clean C54-TiSi2(001) slab, surface Ti atom (bonded to 8 Si, and to N of the adsorbate; level with the adsorbate-free surface's top heavy atom) beside intact adsorbed NH3, areal coverage of 0.64 per square nanometer by PBEsol ΔSCF on r²SCAN+rVV10 geometries (remark: its lab check passed, but had no case like this; the thin slab distorts; the surface is metastable, as it has a lower form) → Ti 2p3/2 binding energy shift relative to the substrate peak 0.60 eV
clean TiN(100) surface, surface Ti atom (bonded to 5 N and H; 0.1 Å below the adsorbate-free surface's top heavy atom) beside intact adsorbed SiHCl3, areal coverage of 0.86 per square nanometer by RPBE ΔSCF on r²SCAN+rVV10 geometries (remark: its lab check passed, but had no case like this; at best metastable, as a reacted form is lower) → Ti 2p3/2 binding energy shift relative to the substrate peak -0.03 eV